We ran hybrid DFT (HSE06) on Eu2GeSe4 (space group P21/m) and found that its calculated band gap is 1.53 eV.